DFT results

Formula	Space group	Method	G [GPa]	Young's modulus E [GPa]
Fe2CoCu	P4/mmm	DFT (r2SCAN)	62	167
Nb3Fe3C	Fd-3m	DFT-PBEsol	127	328
Al3O5H	C2, #5	DFT (r2SCAN)	159	385
Co3Ga2Ge (cobalt gallium germanide)	Cmmm, #65	DFT (r2SCAN)	79	208
Fe-Rh-Ir compound Fe4Rh3Ir9	P-42m, #111	DFT (r2SCAN)	157	401
GaMnGdSrO6	P21, #4	r2SCAN+U	96	246
RaTe3	P-421m	r2SCAN+rVV10	19	46
CaLi4TeI4	C2/m, #12	DFT (r2SCAN)	8	20